formula  system  method  Wiberg bond order from Cu to the ligand's sulfuryl O  smallest Cu–O(water) Wiberg bond index (WBI)  maximum Cu–OH₂ Wiberg bond index
aqueous [Cu(HSO4)(H2O)3]  distorted seesaw, singlet, ligand bound by 1 sulfuryl O, protonated at sulfuryl O; ligand, in any protonation state: sulfate  ωB97M-V/SMD//B3LYP-D4 with no outer waters  0.07  0.05  0.17
[Cu(CH3O3S)(H2O)3] in aqueous solution  roughly tetrahedral, singlet, ligand bound by 1 sulfuryl O; ligand, in any protonation state: methanesulfonate  ωB97M-V/SMD//B3LYP-D4 with no outer waters  0.07  0.08  0.15